| crystal | theory | remark | result |
|---|---|---|---|
| N at the S position paired with a vacancy of S across the layer in a free-standing 2H-WS$_{2}$ monolayer | r2SCAN+rVV10 | a lower bound, as the guest's own compounds aren't counted; not checked against measurements | formation energy when neutral (W-rich, with N from N2 gas) 1.76 eV; formation energy when neutral (S-rich, with N from N2 gas) 4.31 eV |
| Hf on Mo's site in free-standing monolayer 2H-MoS2 | r2SCAN+rVV10 | not checked against measurements | formation energy when neutral (from hcp Hf and bcc Mo) -0.37 eV |
| Fe on W's site in free-standing monolayer 2H-WSe2 | rev-vdW-DF2 | a lower bound, as the guest's own compounds aren't counted; not checked against measurements | formation energy when neutral (W-rich, with Fe from bcc Fe) 2.18 eV; formation energy when neutral (Se-rich, with Fe from bcc Fe) 0.70 eV |
| intralayer Co interstitial in free-standing monolayer 2H-MoSe$_{2}$ | HSE06 | the same atoms are lower as another defect; a hybrid suits the metal reservoir poorly; not checked against measurements | formation energy when neutral (from hcp Co) 3.16 eV |
| 1T-SnS$_{2}$ (monolayer, free-standing), defect: Cu adatom | rev-vdW-DF2 | not checked against measurements | formation energy when neutral (from fcc Cu) 0.64 eV |
| As_S point defect in suspended monolayer GaS | HSE06 | a lower bound, as the guest's own compounds aren't counted; not checked against measurements | formation energy when neutral (Ga-rich, with As from solid As) 0.61 eV; formation energy when neutral (S-rich, with As from solid As) 2.16 eV |
| Ge on Se's site in free-standing monolayer 1T-PtSe2 | HSE06 | a hybrid suits the metal reservoir poorly; not checked against measurements | formation energy when neutral (from diamond-structure Ge and solid Se) 1.28 eV |
| Au-for-N substitution in a suspended h-BN monolayer | rev-vdW-DF2 | a lower bound, as the guest's own compounds aren't counted; not checked against measurements | formation energy when neutral (B-rich, with Au from fcc Au) 4.99 eV; formation energy when neutral (N-rich, with Au from fcc Au) 7.54 eV |